Calculated properties

Q: What does r2SCAN meta-GGA give for Fe4SrO7 (P312, No. 149)?
A: The formation energy is -1.95 eV/atom.

Task: estimate the r2SCAN meta-GGA result for Ca3GeTe4 (R-3m).
Answer: formation energy -1.40 eV/atom

Task: estimate the r2SCAN meta-GGA result for Hg2BaAs2 (I4_1/amd, No. 141).
Answer: formation energy -0.61 eV/atom

Q: What does r2SCAN meta-GGA give for TbLa3PbSi3O13 (P6_3, No. 173)?
A: The formation energy is -3.35 eV/atom.

Task: estimate the DFT (PBEsol) result for GaNb3 (Cmcm, No. 63).
Answer: formation energy -0.23 eV/atom

Task: estimate the r²SCAN+U result for InV7O18 (R32).
Answer: formation energy -2.28 eV/atom

Q: What does HSE06 hybrid DFT give for IrAlTeO6 (P-42_1m, No. 113)?
A: The formation energy is -1.49 eV/atom.

Task: estimate the r²SCAN0 result for Lu2CaO4 (Fd-3m, No. 227).
Answer: formation energy -3.67 eV/atom

Task: estimate the r2SCAN meta-GGA result for SnGeO2 (P4mm, No. 99).
Answer: formation energy -1.20 eV/atom

Q: What does r2SCAN meta-GGA give for Sn2GaAgP4 (I-4, No. 82)?
A: The formation energy is -0.14 eV/atom.

Task: estimate the r2SCAN meta-GGA result for half-Heusler SnPtHf.
Answer: formation energy -1.08 eV/atom

Q: What does r²SCAN+rVV10 give for ScSiS3 (P-31m, No. 162)?
A: The formation energy is -1.40 eV/atom.

Q: What does r2SCAN meta-GGA give for Sr2CaHgHf2ZrTiO12 (P1)?
A: The formation energy is -3.24 eV/atom.

Q: What does r2SCAN meta-GGA give for ScTe2 (Immm)?
A: The formation energy is -1.12 eV/atom.

Q: What does r2SCAN meta-GGA give for Cd2Pd12Ca2BN (P-4m2, No. 115)?
A: The formation energy is -0.43 eV/atom.

Task: estimate the DFT (PBEsol) result for Rb20Ge5O4 (I222, No. 23).
Answer: formation energy -0.52 eV/atom